DFT (r2SCAN) predicts that Pd7PtAu4 in P-1, No. 2 has a states at the Fermi level of 1.10 per eV per atom.